First-principles data

When CH3CH2SH on clean Ir(111) (associative (non-dissociative) adsorption at 0.98 nm⁻²) is calculated with r2SCAN+rVV10, the shortest bond from adsorbate S to surface Ir is 2.31 Å, the largest change in S-C bond length on adsorption is 0.016 Å and the largest change in S-H bond length on adsorption is 0.011 Å.